Simulation summary

At the PBE level, F(O) in MnIn2O4 in I41/amd (1 out of 16) (remark: doubtful) shows a total spin moment per cell of 0.052 Bohr magnetons and a largest atomic spin magnetic moment of 4.008 Bohr magnetons.
According to HSE06, Cl(Se) (next to 3 Li) in LiNa2CuSe2 in P-6m2 (Cl doping level: 12.5%) (remark: doubtful) has a total spin moment per cell of 0.499 Bohr magnetons and a largest atomic spin magnetic moment of 0.019 Bohr magnetons.
At the WC level, Cl(O) in O3-lithium cobalt oxide (1 out of 14) shows a total spin moment per cell of 1 Bohr magnetons and a largest atomic spin magnetic moment of 0.291 Bohr magnetons.
At the WC level, C(N) (next to 1 Al and 5 Sc) in ordered Sc0.75Al0.25N in I4/mmm (1 out of 16) (remark: doubtful) shows a total spin moment per cell of 0.466 Bohr magnetons and a largest atomic spin magnetic moment of 0.209 Bohr magnetons.
At the PBE level, neutral Vac(Al) (site 2 of 2) in rhombohedral aluminum carbide (28 atoms/cell) (remark: doubtful) shows a total spin moment per cell of 0.000 Bohr magnetons and a largest atomic spin magnetic moment of 0.000 Bohr magnetons.
According to PBEsol+U, neutral Vac(F) in rutile nickel fluoride (24 atoms/cell) has a total spin moment per cell of 0.996 Bohr magnetons and a largest atomic spin magnetic moment of 1.854 Bohr magnetons.
At the PBEsol level, Cd(Ga) in In2GaAlO6 in P-6m2 (1 out of 4) shows a total spin moment per cell of 1.001 Bohr magnetons and a largest atomic spin magnetic moment of 0.165 Bohr magnetons.
At the PBE level, neutral Vac(Cd) (next to 1 S and 3 Te) in ordered CdS0.5Te0.5 in R3m (28 atoms/cell) (remark: doubtful) shows a total spin moment per cell of 0.496 Bohr magnetons and a largest atomic spin magnetic moment of 0.120 Bohr magnetons.
According to LAK, Ta(Ti) in Ti2SiGeO8 in Immm (1 out of 6) (remark: doubtful) has a total spin moment per cell of 0.969 Bohr magnetons.
At the PBEsol level, neutral Mo(Se) (next to 3 W) in ordered W0.5Mo0.5Se2 in P-6m2 (24 atoms/cell) shows a total spin moment per cell of 2 Bohr magnetons and a largest atomic spin magnetic moment of 1.409 Bohr magnetons.
According to r2SCAN, a neutral N vacancy (next to 2 In and 2 Sc) in InSc2AlN4 in P-4m2 (32-atom cell) (remark: doubtful) has a total spin moment per cell of 0.499 Bohr magnetons and a largest atomic spin magnetic moment of 0.078 Bohr magnetons.
According to PBE+U, neutral Vac(O) (2-fold site) in grattarolaite (Fe3PO7) (33 atoms/cell) (remark: not the ground state) has a total spin moment per cell of 44.99 Bohr magnetons and a largest atomic spin magnetic moment of 4.283 Bohr magnetons.
According to PBE, Se substituting for I (4-fold site) in BaI2 in P-62m (16.7% Se) has a total spin moment per cell of 1 Bohr magnetons.
At the r²SCAN+D3(BJ) level, neutral Vac(P) (site 1 of 4) in ordered AlP0.8As0.2 in R3m (30 atoms/cell) (remark: doubtful) shows a total spin moment per cell of 0.333 Bohr magnetons and a largest atomic spin magnetic moment of 0.035 Bohr magnetons.
According to r2SCAN, Zr(Y) in spinel Y2ZnSe4 (Zr doping level: 25%) (remark: doubtful: the moment doesn't fit the electron count, so bands are partly filled on this k-mesh) has a total spin moment per cell of 0.531 Bohr magnetons and a largest atomic spin magnetic moment of 0.281 Bohr magnetons.
At the RPBE level, S(F) in lead fluoride in Fm-3m (1 out of 16) shows a total spin moment per cell of 1 Bohr magnetons and a largest atomic spin magnetic moment of 0.312 Bohr magnetons.